Calculated properties

| Crystal | Case | Method | Shortest distance from the central aluminum atom to a ligand hydrogen atom [Å] | Longest Al–H distance from the central atom to a ligand [Å] | Al–O interatomic distance [Å] | Smallest angle subtended at aluminum by two bonded hydrogen atoms [°] | Widest H–Al–H angle [°] | Smallest angle subtended at aluminum by its hydrogen and oxygen neighbours [°] |
|---|---|---|---|---|---|---|---|---|
| gaseous AlH3(OMe2)⁺ | doublet, cation of: (dimethyl ether)trihydridoaluminium | ωB97X-D3(BJ) | 1.552 | 1.675 | 1.832 | 57 | 132 | 106 |